First-principles data

Within PBEsol ΔSCF on r2SCAN+rVV10 geometries, a Br atom (in Br2Sn; bonded to Sn; one of 2 alike) of the adsorbed product of the step O-H* + O-SnBr3* → (O)2SnBr2* + HBr (earlier: SnBr4 binds at O-H and loses Br as HBr) on OH-terminated amorphous SiO2 (4.1 OH nm⁻²) (at a coverage of 0.69/nm²) (remark: its lab check passed, but had no case like this; one small patch, and a learned potential made the glass; the surface is metastable, as it has a lower form; the product may have lower forms) is found to have a Br 3d5/2 core ionization energy (relative to the vacuum level of the surface with no adsorbate, calibrated using one experimental peak) of 76.21 eV.
Within RPBE ΔSCF on r2SCAN+rVV10 geometries, a Br atom (bonded to 3 Co of the surface; one of 2 alike) of reacted Br2 (split into 2 × Br (on Co)) on clean Co(0001) (at a coverage of 1.19/nm²) (remark: other products may be lower) is found to have a Br 3d5/2 core-level binding energy relative to EF (calibrated against one experimental peak) of 69.12 eV.